We ran r2SCAN+D3(BJ) on a Te-for-Se substitution (TeSe) (next to 1 Hf and 2 Ta) in monoclinic TaHf2TiSe8 [C2/m] (1 in 24) and found that its substitution energy is 0.83 eV. When a Ga-for-Pt substitution (GaPt) (next to 2 Mo, 6 Ni and 4 Pt) in orthorhombic Ni5Pt6Mo [Cmmm] (1 in 18) is calculated with r²SCAN (remark: doubtful), the substitution energy is -0.53 eV. We ran PBEsol on an Al-for-Zn substitution (AlZn) (site 2 of 3) in tetragonal SnIn3Zn4Ba2 [P-4m2] (1 in 16) and found that its substitution energy is -0.04 eV. When a Cl-for-Br substitution (ClBr) (next to 1 Ca and 2 Pb) in a sheet of PbCa2Br6 (1 in 18) is calculated with PBEsol, the substitution energy is -0.27 eV. When an Ag-for-Pt substitution (AgPt) (site 2 of 3) in orthorhombic Pt5Rh6Ta [Cmmm] (1 in 15) is calculated with r2SCAN+SOC (remark: doubtful: it includes the strain energy of another functional's geometry), the substitution energy is 1.32 eV. When a substitutional boron impurity at the zinc site in orthorhombic ZnSiN2 [Pna21] (1 in 8) is calculated with PBEsol, the substitution energy is 2.88 eV. We ran PET-OMAD-S (machine-learned potential) on a La-for-K substitution (LaK) in cubic TaHfK2O6 [Fm-3m] (1 in 8) and found that its substitution energy is -6.22 eV. When an As-for-N substitution (AsN) (site 2 of 4) in rhombohedral Al3Ga5N4P4 [R3m] (1 in 12) is calculated with rVV10 (remark: doubtful: it includes the strain energy of another functional's geometry), the substitution energy is 0.25 eV. When a Sb-for-Ti substitution (SbTi) in tetragonal AgTi2 [I4/mmm] (1 in 18) is calculated with vdW-DF-cx (remark: doubtful: it includes the strain energy of another functional's geometry), the substitution energy is -0.39 eV. When a Nb-for-Si substitution (NbSi) (6-fold site) in benitoite-type BaSi4O9 (1 in 8) is calculated with r2SCAN+D3(BJ)-ATM, the substitution energy is 1.31 eV. When a Rh-for-Pt substitution (RhPt) in trigonal PtTiS4 [P-3m1] (1 in 6) is calculated with r2SCAN+D3(BJ), the substitution energy is 0.05 eV. When an Ag-for-Cu substitution (AgCu) (next to 2 Cu and 10 Pd) in orthorhombic Cu3Pd5 [Cmmm] (1 in 12) is calculated with PET-MAD-S 1.6 (machine-learned potential), the substitution energy is 0.32 eV.